vacancy-mediated diffusion of substitutional Zn paired with a vacancy on the Al sublattice along the Σ3 (112)[1-10] symmetric tilt boundary of CsCl-type IrAl | PBEsol (remark: not checked against measurements) | segregation energy from the same defect in bulk IrAl (negative if bound) 0.34 eV